* CoNi2Zn (space group R-3m): HSE06 (remark: doubtful: it includes the strain energy of another functional's geometry) E_form 0.0 eV/atom